Task: estimate the RPBE-D3//r2SCAN+rVV10 result for NH₂ adsorbate on a hydroxylated monoclinic HfO₂(-111) surface with terminal and bridging OH coverages of 2.3 and 2.3 per nm², respectively (molecularly adsorbed at 0.76 per nm²) (remark: not checked against measurements).
Answer: E_ad (negative values indicate attraction to the surface) -1.10 eV

Q: What does transition-state theory on optB88-vdW//r2SCAN+rVV10 (no better than guessing on published processes) give for the initial uptake of dicarbonyl(methylcyclopentadienyl)(nitrosyl)molybdenum after the inhibitor (dimethylamino)trimethylsilane (100 Pa; a full layer wherever it stays) on uncovered W(110) vs. NH₂/NH-terminated amorphous Si₃N₄ (4.3 and 4.3 per nm² respectively) (p_precursor = 10 Pa) (remark: r2SCAN+rVV10 missed its lab check on sticking probabilities; first steps on ideal surfaces, not a film's selectivity; one patch of a glass that a learned potential made; the slab has a lower form; this approach missed its lab check on selectivity; uptake on W(110) is rough)?
A: The log10 of the uptake rate ratio of W(110) to Si₃N₄ at 150 °C is 2.6, the log10 of the uptake rate ratio of W(110) to Si₃N₄ at 250 °C is 2.0 and the log10 of the uptake rate ratio of W(110) to Si₃N₄ at 350 °C is 1.7.

Task: estimate the B3LYP-D4/C-PCM result for the transition state in the aqueous oxidation of the Ge-H bond of GeH(GeH3)2-H (a cluster model of germanium) by peracetic acid (3 further explicit waters, etchant at 1 mol/L, one-step oxidation; at this point: Ge-O forms, H-O forms, Ge-H breaks, O-O breaks and 2 H transfers).
Answer: Ge–H distance to the leaving group 1.633 Å, imag. freq. (abs. value) 788 cm⁻¹, r(Ge–O, forming) 3.006 Å and forming bond–leaving group bond angle 9 degrees

Task: estimate the r2SCAN molecular dynamics result for the recoil ejection of O from the surface of α-cristobalite SiO₂(101) surface with 4.9 Cl atoms per nm² (11.28 eV primary knock-on atom O, 1.87 Å deeper than the outermost atom, 2 O–Si bonds to the slab, directed along the normal toward vacuum, 1.63 nm² cell, 0 K, one simulation).
Answer: rise in potential energy 4.75 fs into the simulation 1.93 eV, rise in potential energy 10.37 fs into the simulation 5.64 eV, rise in potential energy 18.59 fs into the simulation 8.46 eV, rise in potential energy 28.8 fs into the simulation 9.07 eV, rise in potential energy 45.35 fs into the simulation 9.75 eV and rise in potential energy 66.35 fs into the simulation 9.98 eV

Q: What does r2SCAN on HSE06 geometries give for a silicon self-interstitial in beta-Si₃N₄ (charge -1, spin 1/2, about Cs symmetry, nucleus: Si with 4 N at 1.72 to 1.80 Å, 2.84 Å from the atom with the most spin, mean of 2 alike)?
A: The net unpaired spin inside the atomic Voronoi polyhedron is 0.016 electrons.

Task: estimate the DD-PBE0 on HSE06 geometries result for Zn on Ga's site in InGaZnO4 [P2/m] (Ga and Zn ordered in rows, charge +1, spin 1, about Cs symmetry, nucleus: Zn with 4 O at 1.94 to 1.99 Å, 2.47 Å from the atom with the most spin, mean of 2 alike) (remark: the sign means little, as η is near 1).
Answer: C_Q(⁶⁷Zn) 6.03 MHz

Q: What does r2SCAN+rVV10//rev-vdW-DF2 give for BN* → B* + N* on Ru(10-15) (remark: the same calculation in rev-vdW-DF2 missed its lab check)?
A: The E_TS − E_IS, with the adsorbed reactant as initial state is 1.54 eV.

Task: estimate the ωB97M-V//ωB97X-D3(BJ) result for gaseous InH3(OH2) (name: aquatrihydridoindium).
Answer: H 1s AO contribution to the ionized MO (vertical ionization) 67 %, In 5p AO contribution to the ionized MO (vertical ionization) 26 % and r.m.s. radius of the orbital that loses an electron on vertical ionisation 1.8 Å

Task: estimate the scalar-relativistic CCSD(T) result for a two-atom system of uncharged Ti and Pb in free space (lowest electronic state found, unrestricted calculation) (remark: less sure, as one determinant describes the pair poorly; unlike r2SCAN's).
Answer: excess of α over β electrons at an interatomic distance of 1.6 Å 0.00

Q: What does HSE06 + transition-state theory with a kT/h prefactor give for a near-interface Si dangling bond with two C and one N back-bonds at nitrided SiO2 on 4H-SiC(11-20) (0.6 Å into the 4H-SiC from interface 2, total charge -1, reaction: Si-H → H in one of that atom's back bonds) (remark: one path at one site in one model; the bonds that change differ from those named; this method missed its lab check)?
A: The log10 k_−1 (k_−1 in s⁻¹, reverse step, ZPE-corrected) at 125 °C is 9.9 and the log10 k_−1 (k_−1 in s⁻¹, reverse step, ZPE-corrected) at 400 °C is 11.4.

Q: What does r2SCAN ΔSCF on r2SCAN+rVV10 geometries give for a C atom (bonded to H, 2 C and Ir; one of 7 alike) of intact adsorbed (1,3-cyclohexadiene)(methylcyclopentadienyl)iridium on O-covered Ir(111) (0.25 ML, fcc sites, 2×2) (0.98 nm⁻² coverage) (remark: its lab check passed, but had no case like this)?
A: The Fermi-referenced C 1s XPS binding energy calibrated to a single measured peak is 284.69 eV.

Q: What does optB88-vdW//r2SCAN+rVV10 give for HfCl4 adsorbed on a full inhibitor layer of 1,2,4-triazole (bound by triazole → C2H2N3* + ½ H2; 5.4 per nm²) on bare Cu(111) (1.48 nm² cell) (remark: not checked against measurements)?
A: The adsorption energy of the intact molecule, negative when bound is -1.70 eV.